We ran GGA-PBEsol on Mn3B2 (P4/mbm) and found that its lattice constant a is 5.395 Å, its lattice constant c is 2.907 Å, its density is 7.317 g/cm³, its mean distance to the nearest neighbour is 2.021 Å and its shortest distance between two atoms is 1.821 Å.
We ran r²SCAN on Ag4RhSc5 (P4/mmm, #123) and found that its lattice constant a is 3.335 Å and its lattice constant c is 17.27 Å.
We ran r²SCAN on Al substituting for Cd (site 2 of 3) in Cd3PCl3 (Pm) (1 in 12) and found that its lattice constant a is 6.986 Å, its lattice constant b is 4.401 Å, its lattice constant c is 7.039 Å, its mean distance from the doped site to its 4 nearest neighbours is 2.231 Å and its change in volume per atom is 2.351 %.
We ran r²SCAN on In4Rh2IrBa (C2/m, #12) and found that its lattice constant a is 7.816 Å, its lattice constant b is 4.510 Å, its lattice constant c is 10.60 Å, its density is 9.123 g/cm³, its mean distance to the nearest neighbour is 2.842 Å and its mean distance from Ba to its 6 nearest neighbours is 3.519 Å.
We ran HSE on a Ni-for-Fe substitution in Fe2TiO5 (ferric titanate) (C2/c, #15) (1 in 8) and found that its lattice constant a is 10.05 Å, its lattice constant b is 5.014 Å, its lattice constant c is 7.067 Å, its mean distance from the doped site to its 6 nearest neighbours is 2.068 Å and its change in volume per atom is -0.302 %.
When PrIrGe (Pnma) is calculated with GGA-PBEsol, the lattice constant a is 7.329 Å, the lattice constant b is 4.374 Å, the lattice constant c is 7.029 Å, the density is 11.96 g/cm³, the mean distance to the nearest neighbour is 2.674 Å and the shortest distance between two atoms is 2.510 Å.
When ordered Mg0.5Cd0.5SiP2 (I-4, #82) is calculated with r²SCAN, the lattice constant a is 5.699 Å and the lattice constant c is 10.34 Å.
When a Li-for-Mg substitution in Pt9Mg2Sb (P4/mmm, #123) (1 in 8) is calculated with r²SCAN, the lattice constant a is 3.946 Å, the lattice constant c is 11.97 Å, the mean distance from the doped site to its 12 nearest neighbours is 2.757 Å and the change in volume per atom is -0.418 %.